First-principles data

When the originally adsorbate-free (111) facet of bixbyite Y$_{2}$O$_{3}$ after an uptake of 6.2 HCl per nm² (1.94 nm² surface cell) is calculated with r2SCAN+rVV10 (remark: a rebuilt layer, which a real surface needn't reach; from a provisional projection), the ⟨ICOHP⟩ of Cl–Y bonds, added Cl bound to 3 Y is -2.26 eV and the mean ICOBI per Cl–Y bond, added Cl with 3 Y neighbours is 0.32.